DFT results

compound; space group; system; theory; remark; surface energy γ [J/m^2]
orthorhombic CoCuInBi; Pmc2_1; (010) slab, 5.5 Å film; HISS; doubtful: it includes the strain energy of another functional's geometry; -0.55